When MnCoNi2 (space group P4/mmm) is calculated with r2SCAN, the real dielectric function ε1(633 nm) is 3.7 and the ε″(633 nm) is 19.